Computed values

Formula	Space group	Case	Theory	Remark	Result
NbTi2Ba3O9	P-3m1, no. 164	-	SevenNet-l3i5 (machine-learned potential)	-	Hill-averaged shear modulus G_H 81.62 GPa; isotropic Young's modulus in the Voigt–Reuss–Hill (VRH) scheme 206.0 GPa; maximum phonon frequency at Γ (simulation cell) 583.1 cm-1; mixing enthalpy with respect to Pm-3m BaTiO3 and Pm-3m BaNbO3 -14.49 meV atom⁻¹; ν_VRH 0.262; longitudinal sound velocity v_l (polycrystalline) 6.458 km s⁻¹
AgAs2	Pnnm, no. 58	-	PET-OMAD-S (machine-learned potential)	doubtful: it relaxed to a cell whose proportions differ from the given one's by over 8%	volume per atom 20.7 Å³/atom
Sn2SiGe3	P3m1, no. 156	neutral Vac_Sn (site 2 of 4), vs. pure elements, 36 atoms/cell	PET-OMat-S (machine-learned potential)	-	E_f 1.49 eV
TiTaC2	P4/mmm, no. 123	-	PET-MAD-S 1.6 (machine-learned potential)	-	volume per atom 10.7 Å³/atom
ZnMgGe2O6	C2/c, no. 15	-	SevenNet-l3i5 (machine-learned potential)	-	heat of formation -1.85 eV/atom
WVN2	Imm2, no. 44	(100) surface, t_film = 4.2 Å	GGA-PBE	-	E_vac − E_F 4.11 eV
In5P2As2Sb	Imm2, no. 44	-	PBE+D3(BJ)	-	heat of formation -0.15 eV/atom
orthorhombic calcium dichloride	Pnnm, no. 58	(010) surface, t_film = 9.6 Å	r2SCAN meta-GGA	-	surface energy 0.32 J/m^2